Within r2SCAN+rVV10, a surface Ru atom (bonded to 9 Ru, and to N of the adsorbate; 0.1 Å above the adsorbate-free surface's top heavy atom; one of 2 alike) beside intact adsorbed SiMe2(NMe2)2 on bare Ru(0001) (coverage 0.99 per nm²) is found to have a shortest bond length Ru-Ru of 2.64 Å, a longest bond length Ru-Ru of 2.74 Å and a bond length Ru-N (to the adsorbate) of 2.31 Å.